{"compound": "Cd₂SSe₄Zn₃", "space_group": "#160", "system": "-3% biaxial strain in the (11-20) plane", "method": "Stillinger-Weber (force field)", "lowest zone-center optical phonon frequency (negative if imaginary) [cm^-1]": 43.93}
{"compound": "MnNi3Ga2", "space_group": "P-3m1", "method": "HSEsol", "density of states within about 0.2 eV of the Fermi energy [states/eV per atom]": 0.356, "spin polarisation in the vicinity of the Fermi level [%]": -35.32, "maximum atom-resolved spin moment [μB]": 4.117}
{"compound": "Al₂Ga₂InP₅", "space_group": "#8", "method": "r²SCAN", "low-frequency dielectric constant": 10.9}
{"compound": "Ba₃Cu₂O₅Sc₂Te₂", "space_group": "#139", "method": "r²SCAN", "m_h* (harmonic average over directions) [m₀]": 0.623}
{"compound": "S₂SnTe₂Ti", "space_group": "#156", "method": "LDA+SOC", "theoretical E_g [eV]": 0.00}
{"compound": "NbVN2", "space_group": "P3m1", "method": "r²SCAN", "density of states within about 0.2 eV of the Fermi energy [states/eV per atom]": 0.483, "mean Fermi speed [10⁵ m/s]": 2.827, "Drude plasma energy ħω_p averaged over directions [eV]": 3.205, "basal-plane Drude plasma energy ħω_p [eV]": 3.144, "Drude plasma energy ħω_p along the c axis [eV]": 3.323, "orientation-averaged ρλ product [10⁻¹⁶ Ω m²]": 16.71}
{"compound": "CuLu₃O₆", "space_group": "#2", "method": "r²SCAN", "theoretical E_g [eV]": 0.64}
{"compound": "TiRhAs", "space_group": "F-43m", "system": "-1% uniaxial strain along [111]", "method": "SCAN+rVV10", "strain energy [meV per atom]": 0.884, "applied uniaxial stress (σ > 0 for tension) [GPa]": -2.018}
{"compound": "S₂Se₂Sn₅Te", "space_group": "#160", "system": "+2.4% biaxial strain in the (10-10) plane", "method": "HSE03", "remark": "doubtful: the gap is so narrow that the bands may be crossed or inverted", "theoretical E_g [eV]": 0.08}
{"compound": "CoGeW", "space_group": "#186", "system": "on the lattice of NbCoGe", "method": "SOGGA11", "density of states within about 0.2 eV of the Fermi energy [states/eV per atom]": 0.745}
{"compound": "AgSn", "space_group": "#38", "method": "r²SCAN", "formation energy [eV per atom]": 0.15}
{"compound": "CuGaV₂", "space_group": "#47", "method": "optPBE-vdW", "cell volume per atom [Å3/atom]": 13.4}
{"compound": "Ba₄O₃", "space_group": "#215", "method": "r²SCAN", "lowest zone-center optical phonon frequency (negative if imaginary) [cm^-1]": 75.20}
{"compound": "HZnOF", "space_group": "Pnma", "method": "HSE", "lowest zone-center optical phonon frequency (negative if imaginary) [cm^-1]": 67.52}
{"compound": "Cd2ScBiO6", "space_group": "R3", "method": "GGA-PBEsol", "lowest zone-center optical phonon frequency (negative if imaginary) [cm^-1]": 90.11}
{"compound": "GaInSe₂", "space_group": "#156", "system": "at 1 GPa", "method": "HSE06+D3", "cell volume per atom [Å3/atom]": 26.3}
{"compound": "NbPd₂", "space_group": "#71", "method": "r²SCAN", "formation energy [eV per atom]": -0.44}
{"compound": "Al₂O₈PSb", "space_group": "#65", "method": "LDA", "m_h* (harmonic average over directions) [m₀]": 1.381, "modulus of rigidity (Hill average) [GPa]": 156.0, "VRH Young's modulus [GPa]": 386.8, "VRH Poisson's ratio": 0.240, "longitudinal sound speed in the polycrystalline material [km s⁻¹]": 9.353}
{"compound": "Ca₆Se₈Zr", "space_group": "#225", "system": "+2.4% biaxial strain in the (111) plane, other dimensions held", "method": "r²SCAN", "remark": "without LO-TO splitting", "top zone-centre optical mode [cm^-1]": 251}
{"compound": "As₃Ba₂Bi₂Sb", "space_group": "#1", "method": "PET-OMat-S (machine-learned potential)", "formation energy [eV per atom]": -0.47}
{"compound": "GeNiTa", "space_group": "#189", "method": "r²SCAN", "density of states within about 0.2 eV of the Fermi energy [states/eV per atom]": 0.689}
{"compound": "thorium nitride bromide", "space_group": "#129", "method": "LDA", "remark": "doubtful: it relaxed to a cell whose proportions differ from the given one's by over 8%; without LO-TO splitting", "top zone-centre optical mode [cm^-1]": 559}
{"compound": "HfNa₂S₃SeZn", "space_group": "#8", "method": "LDA", "theoretical E_g [eV]": 1.52}
{"compound": "Ga₄InSb₅", "space_group": "#160", "system": "at 1.5 GPa", "method": "r²SCAN", "lattice constant a [Å]": 4.354, "lattice constant c [Å]": 53.46, "ρ [g/cm³]": 5.689, "average nearest-neighbor distance [Å]": 2.645, "shortest center-to-vertex distance in the Ga coordination polyhedron [Å]": 2.624, "maximum first-shell Ga–neighbour separation r_max [Å]": 2.655}